{"compound": "(Be, Sb) co-doped anatase TiO2 (1 Be_Ti + 2 Sb_Ti in 16 f.u.)", "system": "minimum-energy configuration among those examined, symmetry P1, at zero applied stress, ideal anatase axes ordered a ≤ b", "method": "GGA-PBEsol", "remark": "not checked against measurements", "unit-cell edge length a [Å]": 3.797, "cell parameter along the b axis [Å]": 3.801, "c [Å]": 9.597, "volume per f.u. [Å³]": 34.63, "maximum deviation from 90° of the angles between lattice vectors [degrees]": 0.3}
{"compound": "zinc blende AlN with Zn on 25% of the cation sites and Ge on 25% of the cation sites", "system": "stress-free, one quasi-random Al24Zn12Ge12N48 cell", "method": "GGA-PBEsol", "remark": "not checked against measurements", "unit-cell edge length a [Å]": 4.440}
{"compound": "magnesium- and silicon-codoped wurtzite Al0.67Sc0.33N, with 2.08% and 2.08% of cation sites occupied, respectively", "system": "no applied stress, one SQS realization with cell contents Al30Sc16SiMgN48", "method": "r²SCAN", "remark": "not checked against measurements", "unit-cell edge length a [Å]": 3.264, "lattice parameter c [Å]": 5.019}
{"compound": "zinc blende BeO with Mg on 41.7% of the cation sites", "system": "stress-free, one quasi-random Be28Mg20O48 cell", "method": "LDA", "remark": "not checked against measurements", "unit-cell edge length a [Å]": 4.076}
{"compound": "zb-ZnO:Ge with Ge on 2.08% of cation sites and compensating cation vacancies on 2.08%", "system": "no applied stress, one SQS realization with cell contents Zn46GeO48", "method": "GGA-PBEsol", "remark": "not checked against measurements", "unit-cell edge length a [Å]": 4.549}
{"compound": "cubic zinc-blende AlN with 25% of the cations substituted by Sr and 25% by Sn", "system": "no applied stress, one SQS realization with cell contents Al24Sr12Sn12N48", "method": "r2SCAN+rVV10", "remark": "not checked against measurements", "unit-cell edge length a [Å]": 4.788}
{"compound": "cubic zinc-blende AlN with 16.7% of the cations substituted by Sr and 16.7% by Ti", "system": "no applied stress, one SQS realization with cell contents Al32Sr8Ti8N48", "method": "LDA", "remark": "not checked against measurements", "unit-cell edge length a [Å]": 4.546}
{"compound": "W", "space_group": "Pm-3n", "system": "A15 structure", "observed": "a = 5.049 Å (β, A15, 293 K)", "method": "RPBE", "lattice parameter along the a axis [Å]": 5.098}
{"compound": "WS2", "space_group": "P63/mmc", "system": "2H polytype", "method": "optB88-vdW", "lattice parameter along the a axis [Å]": 3.194, "c [Å]": 12.537}
{"compound": "cubic zinc-blende GaN with 25% of the cations substituted by Zn and 8.33% by Mo", "system": "no applied stress, one SQS realization with cell contents Ga32Zn12Mo4N48", "method": "r2SCAN+rVV10", "remark": "not checked against measurements", "unit-cell edge length a [Å]": 4.535}
{"compound": "perovskite BaTiO3:Cd (1 Cd_Ba per 8 f.u.)", "system": "stress-free, space group Amm2, pseudocubic axes a ≤ b ≤ c", "method": "LDA", "remark": "not checked against measurements; functionals give different space groups; one mode may be slightly unstable", "unit-cell edge length a [Å]": 3.900, "cell parameter along the b axis [Å]": 3.956, "c [Å]": 3.956, "volume per f.u. [Å³]": 61.02, "average inter-octahedral bond angle at the shared anions [degrees]": 172.4, "maximum deviation from 90° of the angles between lattice vectors [degrees]": 0.4}
{"compound": "GaN in the NaCl (B1) structure containing 25% magnesium and 8.33% molybdenum on the metal sites", "system": "no applied stress, one SQS realization with cell contents Ga32Mg12Mo4N48", "method": "LDA", "remark": "not checked against measurements", "unit-cell edge length a [Å]": 4.232}
{"compound": "Be-Ge co-doped h-BN-like GaN (25% Be, 25% Ge of cation sites), constrained to be planar", "system": "no applied stress, one SQS realization with cell contents Ga24Be12Ge12N48", "method": "r2SCAN+rVV10", "remark": "not checked against measurements", "unit-cell edge length a [Å]": 3.157, "lattice parameter c [Å]": 4.814}
{"compound": "cubic zinc-blende GaN with 8.33% of the cations substituted by Sr and 8.33% by Ge", "system": "no applied stress, one SQS realization with cell contents Ga40Sr4Ge4N48", "method": "LDA", "remark": "not checked against measurements", "unit-cell edge length a [Å]": 4.532}
{"compound": "Ca-Ti co-doped h-BN-like Al0.67Sc0.33N (8.33% Ca, 8.33% Ti of cation sites), constrained to be planar", "system": "no applied stress, one SQS realization with cell contents Al24Sc16Ti4Ca4N48", "method": "GGA-PBEsol", "remark": "not checked against measurements", "unit-cell edge length a [Å]": 3.503, "lattice parameter c [Å]": 4.341}
{"compound": "rutile TiO2 supercell (16 formula units) with 1 Sc substituting for Ti and 1 Cl for O", "system": "minimum-energy configuration among those examined, no residual stress, sp. gr. Cm, rutile parent-cell axes (a ≤ b)", "method": "LDA", "remark": "not checked against measurements; the rutile cell can't hold a distortion that may lower it", "unit-cell edge length a [Å]": 4.604, "cell parameter along the b axis [Å]": 4.604, "c [Å]": 2.952, "volume per f.u. [Å³]": 31.26, "maximum deviation from 90° of the angles between lattice vectors [degrees]": 2.0}
{"compound": "layered hexagonal (held flat) GaN with Li on 4.17% of the cation sites and Hf on 8.33% of the cation sites", "system": "stress-free, one quasi-random Ga42Hf4Li2N48 cell", "method": "GGA-PBEsol", "remark": "not checked against measurements", "unit-cell edge length a [Å]": 3.350, "lattice parameter c [Å]": 4.679}
{"compound": "polar orthorhombic (Pca21) Hf0.5Zr0.5O2 with La on 9.38% of the cation sites and V on 9.38% of the cation sites", "system": "stress-free, one quasi-random Hf13Zr13La3V3O64 cell", "method": "r2SCAN+rVV10", "remark": "not checked against measurements; the polar phase is strongly distorted", "unit-cell edge length a [Å]": 5.384, "unit-cell edge b [Å]": 5.069, "lattice parameter c [Å]": 5.117}
{"compound": "Si-doped wurtzite Zn0.67Mg0.33O with Si on 4.17% of cation sites and charge-compensating vacancies on 4.17% of cation sites", "system": "no applied stress, one SQS realization with cell contents Zn28Mg16Si2O48", "method": "r2SCAN+rVV10", "remark": "not checked against measurements", "unit-cell edge length a [Å]": 3.233, "lattice parameter c [Å]": 5.123}
{"compound": "AlN in the NaCl (B1) structure containing 8.33% indium and 8.33% yttrium on the metal sites", "system": "no applied stress, one SQS realization with cell contents Al40In4Y4N48", "method": "r²SCAN", "remark": "not checked against measurements", "unit-cell edge length a [Å]": 4.199}
{"compound": "polar Pca2₁ phase of Hf0.5Zr0.5O2 with 6.25 cat.% Ba and 6.25 cat.% W", "system": "no applied stress, one SQS realization with cell contents Hf14Zr14Ba2W2O64", "method": "LDA", "remark": "not checked against measurements", "unit-cell edge length a [Å]": 5.222, "unit-cell edge b [Å]": 5.053, "lattice parameter c [Å]": 5.070}
{"compound": "sphalerite-type GaN with Dy occupying 4.17% of the cation sublattice", "system": "no applied stress, one SQS realization with cell contents Ga46Dy2N48", "method": "LDA", "remark": "not checked against measurements", "unit-cell edge length a [Å]": 4.487}
{"compound": "cubic (zinc blende) GaN with 18.8 cation% substitutional Ca and compensating N vacancies (6.25% of N sites)", "system": "no applied stress, one SQS realization with cell contents Ga39Ca9N45", "method": "GGA-PBEsol", "remark": "not checked against measurements", "unit-cell edge length a [Å]": 4.622}